ZnSc2O4 (space group Fd-3m) by r2SCAN+rVV10 → V/N 11.8 Å³ per atom
ordered Ga0.5Al0.5Sb (space group I-42d), temperature: 300 by r2SCAN+rVV10 → lattice thermal conductivity along [001] at 300 K obtained by solving the BTE with r2SCAN force constants 40.07 W/(m K)
LiZn3GaS5 (space group P1) by r2SCAN+rVV10 → calculated minimum direct energy gap 3.04 eV
FeOCl (iron(III) oxychloride) (space group Pmmn) by r2SCAN+U+rVV10 → total magnetic moment per atom 0.00 Bohr magnetons per atom